Calculated properties

trigonal KAlSiO4 in #159
functional: HSE06
ΔEf: -2.90 eV/atom
expt.: KAlSiO4 (kalsilite, P63): formation enthalpy -2114.5 kJ/mol (298 K)

orthorhombic BaLuCuS3 in #63
functional: PBE
net spin moment: 0.00 μ_B/atom

LaTiOsO6 in F-43m
functional: r²SCAN
net spin moment: 0.00 μ_B/atom

orthorhombic La2Cr2N3F3 in #26
functional: r2SCAN+rVV10
ρ: 6.39 g/cm³
decomposition energy (negative if stable): 234 meV/atom
E_coh per atom: 5.63 eV/atom

K4CdBi2 in R-3m
functional: r2SCAN+rVV10
net spin moment: 0.00 μ_B/atom

K3Os2Ta2O13 in I4/mmm
functional: r²SCAN
ρ: 7.18 g/cm³
decomposition energy (negative if stable): 122 meV/atom
E_coh per atom: 5.57 eV/atom
density of states at the Fermi energy: 0.32 per eV per atom

cubic Hg2Ni2SF6 in #227
functional: r²SCAN
V/N: 14.0 Å^3/atom

kyawthuite (bismuth antimonate)
functional: r2SCANh
calculated bandgap energy: 3.76 eV